DFT results

Q: What does r²SCAN+rVV10 with HSE06 band edges give for a Ca-on-Mg antisite (CaMg) in CaMg<sub>2</sub>Bi<sub>2</sub> (P-3m1) (in the growth limit that most favours this defect)?
A: The defect formation energy with E<sub>F</sub> halfway between the VBM and CBM is 0.43 eV.

Q: What does r²SCAN with HSE06 band edges give for Li replacing Sr (LiSr) in SrCa<sub>5</sub>S<sub>6</sub> (C2/m) (in the growth limit that most favours this defect)?
A: The defect formation energy with E<sub>F</sub> halfway between the VBM and CBM is 0.14 eV.